We ran OFR2 on the (110) surface plane of Sc-Ag compound Sc$_2$Ag$_3$ (No. 139) (film 9.8 angstroms in thickness) and found that its calculated VBM–CBM gap is 0.0 eV.